{"formula": "gallium monosulfide", "sg": "No. 187", "case": "on the lattice of GaSe", "xc": "PBE+D3(BJ)", "effective mass of electrons [m0]": 0.18}